Calculated properties

Formula, Space group, Theory, Total magnetic moment per atom [μB per atom]
NaCa2N, "R3m, #160", DFT-r2SCAN, 0.00